Calculated properties

r2SCAN molecular dynamics predicts that a recoiling P atom in indium phosphide [F-43m] (PKA bonded to 4 In, 144-atom supercell, 0 K, recoil along [0.75 0.4 1], 54° from the direction to a bonded neighbor, impact parameter 1.4 Å relative to the P atom 3.9 Å ahead) has a greatest distance of the primary recoil atom from its original site for an initial kinetic energy of 6.91 eV of 2.46 angstrom, a greatest distance of the primary recoil atom from its original site for an initial kinetic energy of 8.29 eV of 2.85 angstrom, a greatest distance of the primary recoil atom from its original site for an initial kinetic energy of 9.95 eV of 4.21 angstrom, a greatest distance of the primary recoil atom from its original site for an initial kinetic energy of 11.9 eV of 5.60 angstrom, a greatest distance of the primary recoil atom from its original site for an initial kinetic energy of 13.1 eV of 5.54 angstrom and a greatest distance of the primary recoil atom from its original site for an initial kinetic energy of 14.3 eV of 6.74 angstrom. r2SCAN molecular dynamics gives a recoiling Si atom in disilicon dinitride oxide (in sinoite (c < b < a), an atom bonded to 3 N and 1 O in a 200-atom cell at 0 K, recoiling about 3° off a bond toward the bonded neighbour, 3° off-bond, 97° from the c axis, 0.1 Å from the O atom 1.6 Å ahead) a greatest distance of the primary recoil atom from its original site for an initial kinetic energy of 11.9 eV of 0.57 angstrom, a greatest distance of the primary recoil atom from its original site for an initial kinetic energy of 14.3 eV of 0.61 angstrom, a greatest distance of the primary recoil atom from its original site for an initial kinetic energy of 17.2 eV of 0.65 angstrom, a greatest distance of the primary recoil atom from its original site for an initial kinetic energy of 20.6 eV of 0.70 angstrom, a greatest distance of the primary recoil atom from its original site for an initial kinetic energy of 24.8 eV of 1.01 angstrom and a greatest distance of the primary recoil atom from its original site for an initial kinetic energy of 29.7 eV of 1.02 angstrom. r2SCAN molecular dynamics gives a recoiling N atom in boron nitride (hexagonal BN structure, bonded to 3 B, 192-atom cell at 0 K, at r2SCAN+rVV10's lattice, kicked about 3° off [0001], 88° from pointing at a bonded neighbour, on a line that passes 0.2 Å from the B atom 3.2 Å ahead) a greatest distance of the primary recoil atom from its original site for an initial kinetic energy of 32.6 eV of 3.03 angstrom and a greatest distance of the primary recoil atom from its original site for an initial kinetic energy of 35.7 eV of 3.10 angstrom. r2SCAN molecular dynamics predicts that a recoiling Al atom in aluminum antimonide [F-43m] (coordination 4 Sb, 144-atom box, 0 K, recoil angle ≈3° to [110] and 38° to a PKA-to-neighbor bond vector, impact parameter b = 0.2 Å for Al 4.4 Å ahead) has a greatest distance of the primary recoil atom from its original site for an initial kinetic energy of 17.2 eV of 6.29 angstrom, a greatest distance of the primary recoil atom from its original site for an initial kinetic energy of 20.6 eV of 6.45 angstrom, a greatest distance of the primary recoil atom from its original site for an initial kinetic energy of 22.6 eV of 6.85 angstrom and a greatest distance of the primary recoil atom from its original site for an initial kinetic energy of 24.8 eV of 9.62 angstrom.